Simulation summary

r2SCAN+rVV10 run on β-Si3N4(10-10) with 4.5 NH2 and 4.5 NH per nm², band of the rock of NH2 bonded to Si (the lower in wavenumber of 2 such; 2 modes per cell) at the reacting site after the step N-H* + HfCl4 → N-HfCl3* + HCl, 1.3 nm² cell (remark: such values missed their lab check in r2SCAN+rVV10; the product may have lower forms; less sure, as it couples to atoms that were held) finished: harmonic wavenumber (intensity-weighted mean) = 872 cm-1
r2SCAN+rVV10 run on amorphous SiO2 surface model (OH coverage = 4.1 nm⁻²), band of the Si-O stretch of O bonded to Hf and Si (mixed with the Si-O stretch of OH bonded to Si; the higher in wavenumber of 2 such; one mode per cell) at the reacting site after the step O-H* + (O)2Hf(C5H5)(NMe2)* → (O)3Hf(C5H5)* + HNMe2 (earlier: HfCp(NMe2)3 binds at O-H and loses NMe2 as HNMe2, then the grafted group loses NMe2 as HNMe2 to another O-H), simulation cell of 1.5 nm² (remark: such values missed their lab check in r2SCAN+rVV10; one small patch, and a learned potential made the glass; the product may have lower forms) finished: harmonic wavenumber = 1022 cm-1, harmonic wavenumber with D in place of H = 1017 cm-1